crystal	space group	case	method	remark	result
L21 Co2FeSi	-	-	DFT (PBE)	doubtful	D(E) averaged from about 0.2 eV below to about 0.2 eV above E_F 0.827 states/eV per atom; spin polarization near the Fermi level -55.94 %
tetragonal Ag3 Pd1	I4/mmm	(100) surface, thickness t = 8.2 Å	DFT (PBEsol)	-	D(E) averaged from about 0.2 eV below to about 0.2 eV above E_F 0.294 states/eV per atom
trigonal C1 Cl1 Ga1	P-3m1	-	optB88-vdW	-	D(E) averaged from about 0.2 eV below to about 0.2 eV above E_F 0.121 states/eV per atom
orthorhombic Ge2 Si4 W3	Fmm2	(010) surface, thickness t = 6.9 Å	DFT (PBE)	-	D(E) averaged from about 0.2 eV below to about 0.2 eV above E_F 0.703 states/eV per atom
monoclinic Al1 Mg1 Pt2	P21	(001) surface, thickness t = 14.9 Å	r²SCAN+rVV10	doubtful	D(E) averaged from about 0.2 eV below to about 0.2 eV above E_F 0.314 states/eV per atom
tetragonal C1 Cr1 Nb1	P4/nmm	(100) surface, thickness t = 4.6 Å	DFT (PBEsol)	doubtful	D(E) averaged from about 0.2 eV below to about 0.2 eV above E_F 0.819 states/eV per atom; spin polarization near the Fermi level 21.98 %; maximum spin magnetic moment on a single atom 1.381 μB
MnP-type PdSi	Pnma	(100) surface, 13.9 Å film	WC	-	D(E) averaged from about 0.2 eV below to about 0.2 eV above E_F 0.380 states/eV per atom
monoclinic Mo1 Si2 Ti1	P21/m	-	vdW-DF-cx	-	D(E) averaged from about 0.2 eV below to about 0.2 eV above E_F 0.554 states/eV per atom
Ge1 Hf1 Si3 Ti1	-	thin film exposing the (100) face, ca. 9 Å thick, in the ordered crystal's own setting, outermost Ge sites occupied by Pd	DFT-LDA	-	D(E) averaged from about 0.2 eV below to about 0.2 eV above E_F 0.568 states/eV per atom
rhombohedral Ni1 Pd1	R-3m	(10-10) surface, thickness t = 3.8 Å	DFT-LDA	-	D(E) averaged from about 0.2 eV below to about 0.2 eV above E_F 1.825 states/eV per atom; spin polarization near the Fermi level -68.04 %
delta′-NbN	P63/mmc	(10-10) surface, 7.7 Å film	r2SCAN meta-GGA	-	D(E) averaged from about 0.2 eV below to about 0.2 eV above E_F 0.395 states/eV per atom
ThSi2-type BaGe2	-	(110) surface, thickness t = 10.0 Å	PW91	-	D(E) averaged from about 0.2 eV below to about 0.2 eV above E_F 0.408 states/eV per atom